Calculated properties

The (10-11) surface plane of zeta-V4C3 (t_film = 12.5 Å) was studied in BLYP, where its work function equals 4.08 eV. The (11-20) surface plane of CuCo3Ru [No. 160] (t_film = 7.6 Å) was studied in r2SCAN, where its work function equals 4.38 eV. The (100) surface of TiNbMoCo [Imm2] (8.0 Å film) was studied in PBEsol (remark: doubtful: the cells may differ in a second way, such as a distortion that only some of them made, so their differences needn't come from the stated change), where its work function equals 3.85 eV. Within PBEsol, the (0001) surface of MoIr3 [P63/mmc] (6.6 Å film) is found to have a work function of 5.44 eV. The (11-20) surface plane of GaZnAg2Ca4 [No. 166] (t_film = 5.1 Å) was studied in PBEsol, where its work function equals 2.92 eV. The (001) surface plane of Pd8MnV2 [No. 12] (t_film = 11.7 Å) was studied in PBEsol (remark: doubtful), where its work function equals 4.39 eV. Within r2SCAN, the (110) surface plane of Al2AgMn [No. 123] (t_film = 3.9 Å) is found to have a work function of 4.30 eV. The (110) surface plane of Cu7Rh3 [No. 12] (t_film = 10.5 Å) was studied in HSE06, where its work function equals 4.65 eV. Within r2SCAN, the (010) surface of Pd4CuIn [C2/m] (7.6 Å film) is found to have a work function of 4.74 eV. The (10-10) surface plane of PdHfSi [No. 189] (t_film = 18.9 Å) was studied in rev-vdW-DF2, where its work function equals 4.30 eV. A (100) thin film of Pt2CoRh6 (film thickness ~11 Å, plane indexed on the ordered lattice, Cu replacing the outermost Rh atoms) was studied in HSE06 (remark: doubtful), where its work function equals 4.53 eV. Within r2SCAN+rVV10, the (10-10) surface of IrNi [R-3m] (3.8 Å film) is found to have a work function of 4.96 eV. The (11-20) surface plane of Co2Ir [No. 187] (t_film = 6.5 Å) was studied in HISS (remark: not the ground state), where its work function equals 4.43 eV. Within MS-B86bl, the (100) surface plane of Ag2Pt [No. 10] (t_film = 13.9 Å) is found to have a work function of 4.67 eV. Within HSE06, the (110) surface plane of Ru5Hf4Y [No. 123] (t_film = 4.6 Å) is found to have a work function of 4.06 eV. Within r2SCAN+D4, the (010) surface plane of Cu4Au [No. 71] (t_film = 7.1 Å) is found to have a work function of 4.49 eV.